{"compound": "Σ35 (513)[11-2] symmetric tilt grain boundary in fcc Cu", "system": "elongated perpendicular to the interface at 0 K, in-plane lattice constrained, 40-site bicrystal, least width 4.4 Å, interfaces separated by 12 Å, 450 eV cutoff", "method": "r²SCAN", "remark": "a rearranged structure's, as its atoms slid first", "mean lateral stress (at the highest normal stress, tension positive) [GPa]": 12.4, "shear stress on the boundary plane (at the highest normal stress) [GPa]": 0.0}